Calculated properties

rev-vdW-DF2 predicts that gaseous Ti(C11H23N2)2Cl2 (C11H23N2 has SMILES CCCCC(=NC(C)C)[N-]C(C)C) (from the crystal with space group Pccn, 4 formula units per primitive cell) has a dipole moment of 6.01 D, a mean Ti-Cl bond length of 2.288 Å and a mean Ti-N bond length of 2.102 Å.
RPBE predicts that S substituting for Co at the coincidence interface of CoAl(110) with Si-terminated 3C-SiC(111) (solute coverage 1 atom per 0.90 nm², 8:11 coincidence cell, 12.4° rotation, SiC strained 3.1% and -3.3%) (remark: not checked against measurements; an idealized interface, with no sites tried inside the SiC; the host has moments that may be an artifact; the interface was relaxed in a higher electronic state) has a segregation energy from a substitutional site in bulk CoAl (negative if bound) (most stable site) of -2.72 eV.
r²SCAN + spin-orbit coupling + Boltzmann transport with a constant mean free path predicts that cubic antiperovskite La3AlN (at the r2SCAN equilibrium geometry) (remark: the same calculation in r2SCAN missed its lab check; without dispersion, so weakly bound layers or chains may lie too far apart) has an ordinary weak-field Hall coefficient at 295 K (negative if electron-like) of -1.85 ×10⁻¹⁰ m³/C.
DFT (r2SCAN) gives a Zn atom (bonded to 4 O; 2.85 Å from the defect) at interstitial H (charge -1; as a hydroxyl; nearest metals Zn at 2.3 Å, Zn at 2.3 Å, In at 2.5 Å, Zn at 2.6 Å and Zn at 2.6 Å) in amorphous In-Zn mixed oxide with a molar In-to-Zn ratio of 1:5 (remark: such values missed their lab check; a learned potential made the glass; it may ionize in a larger cell; metals trap two of the electrons, and in HSE06 such forms are almost never as stable as charge +1; includes a lasting rearrangement of the glass) a quadrupole coupling C_Q of ⁶⁷Zn of -22.3 MHz and a field-gradient asymmetry η of 0.40.
r²SCAN+rVV10 gives the band of the symmetric N-C stretch of CH3 bonded to N (mixed with the rock of CH3 bonded to N; one mode per cell) at the reacting site after the step O-H* + Mo(NtBu)2(NMe2)2 → O-Mo(NtBu)2(NMe2)* + HNMe2 on α-cristobalite SiO2(101) with 4.9 single silanols per nm² (1.6 nm² cell) (remark: the product may have lower forms) a mean length of the stretching bonds of 1.454 Å, a Cartesian force constant between the bond's two atoms (along the bond) of 19.6 eV/Å² and a share of the named motion in the band of 46 %.
r²SCAN on HSE06 geometries gives a vacancy on the Ge sublattice neighboring interstitial F in zinc-blende SiGe (F-43m) (an ordered alloy, charge -1, spin 1, about Cs symmetry, nucleus: Ge with 3 Si at 2.39 to 2.42 Å, with the most spin, mean of 3 alike) (remark: the isotropic part lacks core polarization) an isotropic ⁷³Ge hyperfine coupling a of -108 MHz and an axial ⁷³Ge hyperfine coupling b (A∥ = a + 2b) of -7.09 MHz.
DFT (r2SCAN) gives interstitial H in ceria (CeO2) (Fm-3m) a Bader charge of the H atom (defect charge +1) of 0.53 e and a Bader charge of the H atom (defect charge -1) of -0.36 e.
r²SCAN on r²SCAN+rVV10 geometries predicts that an O atom (bonded to H and C, and to Hf of the surface; donating an H bond to O) of intact adsorbed BuOH on hydroxylated monoclinic HfO2(-111), with 2.3 terminal OH and 2.3 bridging OH per nm² (coverage 0.76 per nm²) has a Bader charge of O (ground state) of -1.27 e, a Bader charge of O (with the core hole, counting its charge) of -0.77 e and an adsorbate's gain of Bader electrons with the core hole (which overstates the charge transfer) of 0.18.
HSE06-D3(BJ)//r²SCAN+rVV10 gives the reaction [C6H6N]* + WCl5 → Cl* + [C6H6N]WCl4 at a full inhibitor layer of aniline (bound by aniline + OH* → C6H6N* + H2O; 4.5 per nm²), less one molecule per cell, on a-Al2O3 (7.2 OH/nm²) (supercell area of 1.11 nm²) (remark: not checked against measurements; its electronic state is in doubt; one patch of a glass that a learned potential made; the slab has a lower form) a transition-state energy (relative to the separated reactants) of -0.17 eV and an activation barrier (from the adsorbed state) of 0.63 eV.
optB88-vdW//rev-vdW-DF2 gives the formation of Ti(NH3)* and N(CH3)2* from Ti(N(CH3)2)(NH3)* on TiN(100) terminated by both N and Ti atoms (remark: the same calculation in rev-vdW-DF2 missed its lab check; only an estimate, as no saddle converged; the top lies below the separated reactants or products) an activation barrier from the adsorbed reactant of 1.02 eV.
rev-vdW-DF2 gives the (110) surface of ZrSi2 (Cmcm) (outer planes as cut: Si/Si/Si/Zr at depths of 0.0/0.4/1.1/1.6 Å, axes: 3.7 × 14.8 × 3.7 Å) (remark: not checked against measurements) a work function of 5.1 eV. Experimentally, ZrSi2 (Cmcm) has a work function of 3.95 eV.
HSE06 on r²SCAN geometries predicts that an In atom (bonded to 6 O at 2.11 to 2.28 Å) in amorphous InGaZnO4 (defect-free, quenched sample 5) (remark: such values missed their lab check, which had only other elements; a learned potential made the glass) has a quadrupole coupling C_Q of ¹¹⁵In of -154 MHz.
DFT (r2SCAN) predicts that Al_ad on Al/Hf-terminated HfAl(001) (CrB type) (without surface reconstruction) (remark: not checked against measurements; uses lower magnetic states in which it wasn't relaxed; this ideal face wouldn't be stable in equilibrium) has a Vineyard attempt frequency (across [100]) of 150 THz and a magnitude of the saddle's imaginary frequency (across [100]) of 2.7 THz.
TASK gives near-interface V_Si in a SiO2/Si0.75Ge0.25(110) stack (Si0.75Ge0.25 strained to Si) (4.5 Å from interface 2 on the Si0.75Ge0.25 side, at a site with 1 Ge and 3 Si nearest neighbours) (remark: one site in one model; shallow levels aren't counted; a nearby site is lower; a lower state of another sort isn't counted; a broken-symmetry spin state) a stable charge with the Fermi level at the VBM of Si0.75Ge0.25 of 0.00 e and a stable charge with the Fermi level at the CBM of Si0.75Ge0.25 of -2 e.
transition-state theory on r²SCAN+rVV10 gives the reaction N2H4 → NH2* + NH2* (dissociative adsorption) on bare Rh(111) (0.99 nm² cell) (remark: this method missed its lab check on barriers; r2SCAN+rVV10's magnetism here may be an artefact) a log10 of the rate constant of crossing the barrier in s⁻¹ (from the adsorbed state, 100 °C) of 7.6, a log10 of the rate constant of crossing the barrier in s⁻¹ (from the adsorbed state, 200 °C) of 8.7, a log10 of the rate constant of crossing the barrier in s⁻¹ (from the adsorbed state, 300 °C) of 9.5 and a log10 of the rate constant of crossing the barrier in s⁻¹ (from the adsorbed state, 400 °C) of 10.0.
RPBE//rev-vdW-DF2 predicts that the reaction RuH2(PF3)4* → RuH2(PF3)3* + PF3* on Ru/Si-terminated CsCl-type RuSi(110) (remark: the reactant is unbound in this method, so this means little) has an activation barrier from the adsorbed reactant of 0.25 eV.